cryolite-type Na3CuF6 | r²SCAN shifted to the HSE06 gap | long-wavelength refractive index 1.50 | high-frequency dielectric constant 2.25 | refractive index n (λ = 589 nm) 1.53 | Δn(λ → ∞) 0.006 | birefringence value (Δn) at λ = 589 nm 0.007 | Abbe no. 22
trigonal RbEr(SO4)2 (P-3) | r²SCAN shifted to the HSE06 gap | long-wavelength refractive index 1.55 | high-frequency dielectric constant 2.41 | refractive index n (λ = 589 nm) 1.56 | Δn(λ → ∞) 0.017 | birefringence value (Δn) at λ = 589 nm 0.017 | Abbe no. 75